Relaxed structures from a DFT study of the reaction RuCl4* → RuCl3* + Cl* on Ru(0001) precovered with 4.9 C2H5 per nm²

They can include metastable forms and reference structures, such as a clean host or a free molecule. Learned potentials proposed many of the starting structures, and made any amorphous part.

A slab (C10H25Ru64), relaxed in rev-vdW-DF2 with the first 32 atoms held:
99
Lattice="10.8425 0 0 -5.4212 9.3898 0 0 0 25" pbc="T T F"
Ru 0 1.565 6
Ru 2.711 1.565 6
Ru 5.421 1.565 6
Ru 8.132 1.565 6
Ru -1.355 3.912 6
Ru 1.355 3.912 6
Ru 4.066 3.912 6
Ru 6.777 3.912 6
Ru -2.711 6.26 6
Ru 0 6.26 6
Ru 2.711 6.26 6
Ru 5.421 6.26 6
Ru -4.066 8.607 6
Ru -1.355 8.607 6
Ru 1.355 8.607 6
Ru 4.066 8.607 6
Ru 1.355 0.783 8.138
Ru 4.066 0.783 8.138
Ru 6.777 0.783 8.138
Ru 9.487 0.783 8.138
Ru 0 3.13 8.138
Ru 2.711 3.13 8.138
Ru 5.421 3.13 8.138
Ru 8.132 3.13 8.138
Ru -1.355 5.477 8.138
Ru 1.355 5.477 8.138
Ru 4.066 5.477 8.138
Ru 6.777 5.477 8.138
Ru -2.711 7.825 8.138
Ru 0 7.825 8.138
Ru 2.711 7.825 8.138
Ru 5.421 7.825 8.138
Ru 2.703 1.553 10.219
Ru 2.731 6.254 10.238
Ru 0.031 1.548 10.266
Ru 5.443 1.549 10.279
Ru 8.124 1.563 10.263
Ru -1.351 3.911 10.262
Ru 1.366 3.906 10.268
Ru 4.067 3.933 10.274
Ru 6.795 3.904 10.258
Ru 5.404 6.246 10.298
Ru -2.698 6.259 10.277
Ru -0.002 6.258 10.281
Ru -4.049 8.624 10.276
Ru -1.354 8.598 10.275
Ru 1.371 8.617 10.274
Ru 4.071 8.589 10.26
Ru 4.022 0.77 12.304
Ru 9.526 0.795 12.308
Ru 2.666 3.104 12.316
Ru 8.164 3.137 12.307
Ru -0.026 3.163 12.3
Ru 5.44 3.163 12.308
Ru -1.357 5.464 12.325
Ru 1.342 5.454 12.314
Ru 6.814 5.486 12.322
Ru -2.694 7.806 12.322
Ru -0.01 7.82 12.323
Ru 2.731 7.758 12.328
Ru 5.461 7.823 12.319
Ru 6.778 0.756 12.408
Ru 1.329 0.777 12.627
Ru 4.102 5.444 12.602
H 3.926 1.276 14.02
H 9.607 0.854 14.149
C 2.76 1.538 14.075
H 2.779 2.729 14.097
H 5.406 3.246 14.168
H 2.73 7.549 14.215
C -0.08 0.674 14.277
C 5.041 4.355 14.277
C 3.078 6.44 14.277
H 7.032 5.391 14.445
H 1.024 5.482 14.363
H 0.368 7.897 14.504
H 5.326 7.863 14.453
C 6.709 0.53 14.567
H 7.748 0.34 14.878
H 0.116 1.559 14.903
H 4.184 4.174 14.947
H 6.439 1.513 14.989
C 1.95 5.68 14.977
H 3.902 6.57 14.992
C 6.159 5.045 15.059
C 0.375 8.833 15.124
C 5.445 8.777 15.086
H -0.672 9.147 15.195
H 2.288 4.696 15.331
C 2.636 1.323 15.598
H 5.789 5.936 15.587
H -4.416 8.668 15.562
H 2.72 0.257 15.845
H 6.611 4.365 15.804
H 1.559 6.243 15.843
H 4.661 8.703 15.865
H 1.683 1.702 15.991
H 3.447 1.85 16.132
H 0.691 8.491 16.13
